Computed values

Tl₅Cl₉ (R3̄c), under 6 GPa pressure; DFT (PBEsol); calculated band gap: 1.49 eV
Pt₂CoNiSi₈ (R3m); SevenNet-l3i5 (machine-learned potential); shear modulus (Hill average): 19.51 GPa; Young's modulus (Hill average): 56.19 GPa; elastic constant C11: 184.3 GPa; elastic constant C12: 129.7 GPa; elastic constant C13: 144.3 GPa; elastic constant C33: 209.6 GPa